formula & space group & case & method & remark & conduction band minimum below the vacuum level [eV] & experiment \\
\hline
Mg2Si & Fm-3m & (111) surface, 18.3 Å film & DFT (r2SCAN) & - & 2.68 & - \\
2H β-gallium selenide & - & atomically thin sheet, 3 layers & PBEsol+D3(BJ)+SOC & - & 4.11 & GaSe (phase not stated): electron affinity 3.35 eV \\
Mo₃Se₅Te & Cm, No. 8 & atomically thin sheet, 2 layers & optB86b-vdW & doubtful & 3.88 & - \\
Sn₃S₂O₄ & - & atomically thin sheet & DFT (PBE) & - & 4.63 & - \\
zinc-blende tin carbide & - & (110) slab, 5.4 Å film, hydrogen-capped & HSE06@PBE & - & 2.11 & - \\
HfSSe & P2/m & sheet, 4 layers & MS2 & - & 5.34 & - \\
cubic silver oxide & - & (111) slab, 8.3 Å film & DFT-LDA & - & 5.15 & - \\
InGaAlAs3 & Imm2 & (100) surface, 6.2 Å film & DFT (PBEsol) & - & 4.88 & - \\
ordered In₀.₂Ga₀.₄Al₀.₄Sb & R3m, No. 160 & (112̄0) slab, 6.7 Å film & DFT (r2SCAN) & - & 4.62 & - \\
Ga₅AlSe₅S & - & atomically thin sheet & PW91 & doubtful & 3.60 & - \\
InGaO3 & R-3 & (0001) surface, 4.7 Å film & DFT (PBEsol) & - & 4.01 & - \\
diamond cubic silicon & - & (001) slab, 8.2 Å film, hydrogen-capped & DFT (PBEsol) & - & 3.75 & - \\
rutile-type zirconia & P4₂/mnm, No. 136 & (100) slab, 12.3 Å film & HSE06@PBE & - & 3.12 & ZrO2 (phase not stated): electron affinity 2.4 eV \\
SnZrSSe₃ & Cm, No. 8 & atomically thin sheet, 2 layers & HSE06@PBE & doubtful & 5.01 & - \\
CuNaCl₂ & P3m1, No. 156 & (112̄0) slab, 8.1 Å film & DFT (PBE) & - & 2.54 & - \\
KBiO3 & R-3c & (11-20) surface, 6.0 Å film & SCAN & - & 5.63 & - \\